First-principles data

bare Ru(0001), reaction Ru(tmm)(CO)3 → Ru(tmm)(CO)2* + CO* (Ru(tmm)(CO)3 = tricarbonyl(trimethylenemethane)ruthenium) at a full inhibitor layer of 1,2-ethanedithiol (bound by ethanedithiol → C2H5S2* + ½ H2; 3.2 per nm²), 1.57 nm² cell, gas at 10 Pa / transition-state theory on optB88-vdW//r2SCAN+rVV10 (remark: not checked against measurements; from a constrained structure, not a true saddle; the inhibitors move aside, over an unknown barrier; the product can fall back, so it assumes a further step that takes 1 s; the top may be a constrained point on the way into the layer; with estimated vibrations) / common logarithm of the net per-site reaction rate in s⁻¹ at 150 °C, competition from other reactions ignored: 1.6 / common logarithm of the net per-site reaction rate in s⁻¹ at 250 °C, competition from other reactions ignored: -0.8 / common logarithm of the net per-site reaction rate in s⁻¹ at 350 °C, competition from other reactions ignored: -2.9
amorphous Al2O3 with 7.2 OH/nm², bis(acetylacetonato)dioxomolybdenum adsorbed on a full inhibitor layer of bis(dimethylamino)dimethylsilane (bound by SiMe2(NMe2)2 + H* → SiC4H12N* + C2H7N; 1.8 per nm²), in-plane cell area 1.11 nm² / transition-state theory on rev-vdW-DF2//r2SCAN+rVV10 (remark: not checked against measurements; crowded by its periodic images; one patch of a glass that a learned potential made; the slab has a lower form; with estimated vibrations) / log10(k_des/s⁻¹) for molecular desorption at 150 °C: 11.8
bare Mo(110) vs. monoclinic ZrO2(-111) hydroxylated to 4.5 nm⁻² bridging OH, initial uptake of bis(acetylacetonato)dioxomolybdenum with no inhibitor, partial pressure of the precursor: 10 Pa / transition-state theory on optB88-vdW//r2SCAN+rVV10 (no better than guessing on published processes) (remark: r2SCAN+rVV10 missed its lab check on sticking probabilities; first steps on ideal surfaces, not a film's selectivity; this approach missed its lab check on selectivity; uptake on Mo(110) may be too high) / log10 of the ratio of the uptake rate on Mo(110) to that on ZrO2 at 150 °C: 0.0 / log10 of the ratio of the uptake rate on Mo(110) to that on ZrO2 at 250 °C: 0.0 / log10 of the ratio of the uptake rate on Mo(110) to that on ZrO2 at 350 °C: 0.0
clean TiN(100) surface, SiH3(NSi2H6) adsorbed on a full inhibitor layer of aniline (bound by aniline → C6H6N* + ½ H2; 4.5 per nm²), surface cell area 1.78 nm², p = 10 Pa / transition-state theory on optB88-vdW//r2SCAN+rVV10 (remark: not checked against measurements; its electronic state is in doubt; with estimated vibrations) / log10 of the equilibrium site occupancy (fraction of sites) by the intact molecule at 250 °C, neglecting reactions: -8.3
amorphous TiO2 with 4.1 OH per nm², carrying the product of O-H* + Ru(C6H6)(chd) → O-Ru(C6H6)(chd·H)*, reaction Ru(C6H6)(chd·H)* + H2 → RuH(C6H6)* + chd·H2, 1.46 nm² cell, gas at 10 Pa / transition-state theory on r2SCAN+rVV10 (remark: not checked against measurements; a lower path may exist; one patch of a glass that a learned potential made) / common logarithm of the net per-site reaction rate in s⁻¹ at 150 °C, competition from other reactions ignored: -7.4 / common logarithm of the net per-site reaction rate in s⁻¹ at 250 °C, competition from other reactions ignored: -5.0 / common logarithm of the net per-site reaction rate in s⁻¹ at 350 °C, competition from other reactions ignored: -3.4 / common logarithm of the net per-site reaction rate in s⁻¹ at 450 °C, competition from other reactions ignored: -2.2
Si(100)-(2×1), with one Cl on each dimer atom, reaction Ru(PhEt)(Et-chd) → Ru(PhEt)* + Et-chd (Ru(PhEt)(Et-chd) = (1-ethyl-1,4-cyclohexadiene)(ethylbenzene)ruthenium), 1.18 nm² cell / r2SCAN+rVV10 (remark: not checked against measurements) / energy change of reaction from isolated reactants to adsorbed products: 0.69 eV / overall energy change of reaction from isolated reactants to isolated products: 1.20 eV / E_des of the gaseous product: 0.51 eV
bare W(110) surface, reaction Mo(NMe2)4 → C8H23MoN4* + H* (by C-H scission; Mo(NMe2)4 = tetrakis(dimethylamido)molybdenum) at a full inhibitor layer of aniline (bound by aniline → C6H6N* + ½ H2; 2.7 per nm²), in-plane cell area 1.48 nm² / r2SCAN+rVV10 (remark: not checked against measurements; the inhibitors move aside, over an unknown barrier) / ΔE‡ relative to the separated reactants: 0.20 eV / activation energy Ea referenced to the adsorbed state: 1.01 eV / transition-state energy difference between the inhibited and uninhibited surfaces (inhibited − uninhibited, each at its best site): 4.59 eV / energy change of reaction from isolated reactants to adsorbed products: -0.43 eV
amorphous SiO2 with 4.1 OH/nm², reaction O-H* + Ni(dmap)2 → O-Ni(dmap)* + Hdmap (Ni(dmap)2 = bis(1-dimethylamino-2-propoxo)nickel), surface cell area 1.45 nm², p = 10 Pa / transition-state theory on rev-vdW-DF2//r2SCAN+rVV10 (remark: this method missed its lab check on sticking probabilities; a spin crossing wasn't calculated; a structure isn't fully relaxed; an unconfirmed saddle; its electronic state is in doubt; one patch of a glass that a learned potential made; the path was followed in a higher electronic state; the slab has a lower form; with estimated vibrations) / common logarithm of the net per-site reaction rate in s⁻¹ at 150 °C, competition from other reactions ignored: -1.5 / common logarithm of the net per-site reaction rate in s⁻¹ at 250 °C, competition from other reactions ignored: 2.6 / common logarithm of the net per-site reaction rate in s⁻¹ at 350 °C, competition from other reactions ignored: 3.9 / common logarithm of the net per-site reaction rate in s⁻¹ at 450 °C, competition from other reactions ignored: 3.2
amorphous MoO3 with an OH density of 4.1 nm⁻², as a model of native Mo oxide, HfCl4 adsorbed on a full inhibitor layer of bis(dimethylamino)dimethylsilane (bound by SiMe2(NMe2)2 + H* → SiC4H12N* + C2H7N; 2.0 per nm²), in-plane cell area 1.46 nm² / r2SCAN+rVV10 (remark: one patch of a glass that a learned potential made) / minimum interatomic distance between Cl of the adsorbed molecule and H of the substrate surface: 2.10 Å / minimum interatomic distance between Hf of the adsorbed molecule and O of the substrate surface: 2.22 Å / h(Hf) of the precursor above the uppermost heavy atom of the unperturbed layer: -1.6 Å / net charge of the adsorbed molecule by Bader charge analysis: -0.06 e
clean c-TaN(100), distorted, reaction Hf(NEtMe)4 → Hf(NEtMe)3* + NEtMe* (Hf(NEtMe)4 = tetrakis(ethylmethylamido)hafnium), in-plane cell area 1.54 nm² / rev-vdW-DF2//r2SCAN+rVV10 (remark: not checked against measurements; a structure isn't fully relaxed; its electronic state is in doubt; the ideal slab's distortion is peculiar to this cell) / energy change of reaction from isolated reactants to adsorbed products: -3.33 eV
bare Cu(111), reaction Ru(EtCp)2 → C14H17Ru* + H* (by C-H scission; Ru(EtCp)2 = bis(ethylcyclopentadienyl)ruthenium) at a full inhibitor layer of p-toluidine (bound by toluidine → C7H8N* + ½ H2; 4.0 per nm²), less one molecule per cell,, 1.48 nm² cell, gas at 10 Pa / transition-state theory on optB88-vdW//r2SCAN+rVV10 (remark: not checked against measurements; an unconfirmed saddle; the inhibitors move aside, over an unknown barrier; with estimated vibrations) / Arrhenius activation energy Ea with the adsorbed state as initial state, T = 250 °C: 0.92 eV / log10 of the surface reaction rate constant relative to the adsorbed state, k in s⁻¹, T = 250 °C: 5.0 / decadic logarithm of the reverse reaction rate constant, k in s⁻¹, at 250 °C: 8.5 / log10 of the reaction probability at 250 °C: -4.5
OH- and NH-terminated β-Si3N4(0001) (6.0 OH/nm², 6.0 NH/nm²), reaction O-H* + MoCl5 → O-MoCl4* + HCl at a full inhibitor layer of bis(dimethylamino)dimethylsilane (bound by SiMe2(NMe2)2 + H* → SiC4H12N* + C2H7N; 2.0 per nm²), in-plane cell area 1.50 nm² / rev-vdW-DF2//r2SCAN+rVV10 (remark: not checked against measurements; the slab has a lower form) / ΔE‡ relative to the separated reactants: 1.91 eV / activation energy Ea referenced to the adsorbed state: 2.52 eV / transition-state energy difference between the inhibited and uninhibited surfaces (inhibited − uninhibited, each at its best site): 1.70 eV / overall energy change of reaction from isolated reactants to isolated products: 1.36 eV
Si0.5Ge0.5(100), with OH on each dimer's Si and H on its Ge, on alternate sides of the row, MoCl5 adsorbed on a full inhibitor layer of (dimethylamino)trimethylsilane (bound by SiMe3(NMe2) + H* → SiC3H9* + C2H7N; 3.3 per nm²), 1.22 nm² cell, gas at 10 Pa / transition-state theory on rev-vdW-DF2//r2SCAN+rVV10 (remark: not checked against measurements; one random arrangement of the alloy; with estimated vibrations) / log10 of the equilibrium site occupancy (fraction of sites) by the intact molecule at 400 °C, neglecting reactions: -8.4
bare Mo(110), MoCl5 adsorbed on a full inhibitor layer of butyltrihydroxysilane (bound by Si(nBu)(OH)3 → SiC4H11O3* + ½ H2; 5.2 per nm²), less one molecule per cell,, 1.54 nm² cell, gas at 10 Pa / transition-state theory on r2SCAN+rVV10 (remark: not checked against measurements; each molecule is taken to wait as the bound ion; the adsorbed precursor is ionized, so this holds only at about one per cell; the reference layer relaxed to a lower form; with estimated vibrations) / log10 of the equilibrium site occupancy (fraction of sites) by the intact molecule at 400 °C, neglecting reactions: 0.0
native oxide of Co metal (wurtzite CoO(0001) model, 5.7 bridging OH groups per nm²), H2O adsorbed on a full inhibitor layer of (dimethylamino)trimethylsilane (bound by SiMe3(NMe2) + H* → SiC3H9* + C2H7N; 2.8 per nm²), in-plane cell area 1.40 nm² / rev-vdW-DF2//r2SCAN+rVV10 (remark: r2SCAN+rVV10 missed its lab check on layers' densities and losses; includes a rearrangement of the surface; this method nearly closes the oxide's gap) / ΔE_ads for the molecularly adsorbed state (negative = stable): -0.46 eV
fluorine-functionalized amorphous HfO2 at a coverage of 6.7 F/nm², reaction Ru(tmm)(CO)3 → Ru(tmm)(CO)2* + CO (Ru(tmm)(CO)3 = tricarbonyl(trimethylenemethane)ruthenium) at a full inhibitor layer of butanethiol (bound by BuSH + F* → C4H9S* + HF; 4.2 per nm²), in-plane cell area 1.19 nm² / r2SCAN+rVV10 (remark: not checked against measurements; a surface atom is drawn up, over an unknown barrier; one patch of a glass that a learned potential made; the slab has a lower form) / energy change of reaction from isolated reactants to adsorbed products: 2.40 eV / overall energy change of reaction from isolated reactants to isolated products: 2.41 eV
hydroxylated monoclinic ZrO2(-111), with 4.5 bridging OH per nm², carrying the product of O-H* + Mo(NtBu)2(NMe2)2 → O-Mo(NtBu)2(NMe2)* + HNMe2, H2 adsorbed, in-plane cell area 1.33 nm² / transition-state theory on ωB97M-V//r2SCAN+rVV10 (remark: not checked against measurements) / molecular desorption activation energy from the local Arrhenius slope at 250 °C: 0.02 eV / log10(k_des/s⁻¹) for molecular desorption at 150 °C: 12.8 / log10(k_des/s⁻¹) for molecular desorption at 250 °C: 12.8 / log10(k_des/s⁻¹) for molecular desorption at 350 °C: 12.8 / log10(k_des/s⁻¹) for molecular desorption at 450 °C: 12.8
bare Ir(111), reaction Ru(EtCp)2 → Ru(EtCp)* + EtCp* (Ru(EtCp)2 = bis(ethylcyclopentadienyl)ruthenium) at a full inhibitor layer of (dimethylamino)trimethylsilane (bound by SiMe3(NMe2) → SiC5H14N* + ½ H2; 1.9 per nm²), less one molecule per cell,, 1.59 nm² cell, gas at 10 Pa / transition-state theory on optB88-vdW//r2SCAN+rVV10 (remark: not checked against measurements; from a constrained structure, not a true saddle; with estimated vibrations) / Arrhenius activation energy Ea with the adsorbed state as initial state, T = 250 °C: 0.51 eV / log10 of the surface reaction rate constant relative to the adsorbed state, k in s⁻¹, T = 250 °C: 7.8 / decadic logarithm of the reverse reaction rate constant, k in s⁻¹, at 250 °C: 5.7 / log10 of the forward rate per site in s⁻¹ at 250 °C, ignoring the reverse reaction: 4.1
hydroxylated rutile SnO2(110), with 4.7 terminal OH and 4.7 bridging OH per nm², tricarbonyl(2,3-dimethylbutadiene)ruthenium adsorbed, 1.29 nm² cell / rev-vdW-DF2//r2SCAN+rVV10 (remark: not checked against measurements; sensitive to the slab's thickness) / ΔE_ads for the molecularly adsorbed state (negative = stable): -0.53 eV
native oxide of tungsten, modeled as amorphous WO3 with 4.1 OH per nm², reaction Mo(PhEt)2 → C16H19Mo* + H* (by C-H scission; Mo(PhEt)2 = bis(ethylbenzene)molybdenum), surface cell area 1.46 nm², p = 10 Pa / transition-state theory on optB88-vdW//r2SCAN+rVV10 (remark: r2SCAN+rVV10 missed its lab check on sticking probabilities; a by-product's leaving isn't counted; a lower path may exist; a structure isn't fully relaxed; an electron probably moves on adsorption; an upper limit; one patch of a glass that a learned potential made; the adsorbed molecule is an ion; with estimated vibrations) / common logarithm of the net per-site reaction rate in s⁻¹ at 150 °C, competition from other reactions ignored: -28.1 / common logarithm of the net per-site reaction rate in s⁻¹ at 250 °C, competition from other reactions ignored: -20.6 / common logarithm of the net per-site reaction rate in s⁻¹ at 350 °C, competition from other reactions ignored: -15.8 / common logarithm of the net per-site reaction rate in s⁻¹ at 450 °C, competition from other reactions ignored: -14.1
bare Pt(111), reaction Hf(NMe2)4 → Hf(NMe2)3* + NMe2* (Hf(NMe2)4 = tetrakis(dimethylamido)hafnium) at a full inhibitor layer of butylphosphonic acid (bound by BuPO3H2 → PC4H10O3* + ½ H2; 4.8 per nm²), 1.67 nm² cell, gas at 10 Pa / transition-state theory on rev-vdW-DF2//r2SCAN+rVV10 (remark: not checked against measurements; a surface atom is drawn up, over an unknown barrier; from a constrained structure, not a true saddle; the final products' energy is unknown; the inhibitors move aside, over an unknown barrier; with estimated vibrations) / common logarithm of the net per-site reaction rate in s⁻¹ at 150 °C, competition from other reactions ignored: -39.5 / common logarithm of the net per-site reaction rate in s⁻¹ at 250 °C, competition from other reactions ignored: -33.4 / common logarithm of the net per-site reaction rate in s⁻¹ at 350 °C, competition from other reactions ignored: -29.2
bare NiAl(110), reaction MoO2Cl2 → MoOCl2* + O* at a full inhibitor layer of aniline (bound by aniline → C6H6N* + ½ H2; 4.3 per nm²), 0.92 nm² cell, gas at 10 Pa / transition-state theory on rev-vdW-DF2//r2SCAN+rVV10 (remark: not checked against measurements; from a constrained structure, not a true saddle; the inhibitors move aside, over an unknown barrier; the top may be a constrained point on the way into the layer; with estimated vibrations) / common logarithm of the net per-site reaction rate in s⁻¹ at 250 °C, competition from other reactions ignored: -11.8 / common logarithm of the net per-site reaction rate in s⁻¹ at 400 °C, competition from other reactions ignored: -9.3 / common logarithm of the net per-site reaction rate in s⁻¹ at 550 °C, competition from other reactions ignored: -8.8
clean C54-TiSi2(001), reaction C6H9* + H2O → hexyne + OH* at a full inhibitor layer of 3-hexyne (bound by hexyne → C6H9* + H*; 2.6 per nm²), surface cell area 1.57 nm², p = 10 Pa / transition-state theory on r2SCAN+rVV10 (remark: this method missed its lab check on layers' densities and losses; the slab has a lower form; with estimated vibrations) / common logarithm of the net per-site reaction rate in s⁻¹ at 150 °C, competition from other reactions ignored: -7.2 / common logarithm of the net per-site reaction rate in s⁻¹ at 250 °C, competition from other reactions ignored: -2.3 / common logarithm of the net per-site reaction rate in s⁻¹ at 350 °C, competition from other reactions ignored: -0.2 / common logarithm of the net per-site reaction rate in s⁻¹ at 450 °C, competition from other reactions ignored: 0.8